reaction Pt(CH3)3(Cp)* → Pt(CH3)2(Cp)* + CH3* on Si-terminated PtSi(011) (axes b < a < c) precovered with 5.7 Cl per nm², slab area 1.58 × 10⁻¹⁴ cm² per cell by rev-vdW-DF2 (remark: the surface itself rearranges) => length of the breaking Pt-C bond in the transition state 2.39 Å, TS imaginary mode frequency with a frozen slab (absolute value) 269 cm⁻¹, net atomic Bader charges summed over the adsorbate in the transition state 0.16 e, zero-point energy contribution to the forward activation barrier 0.00 eV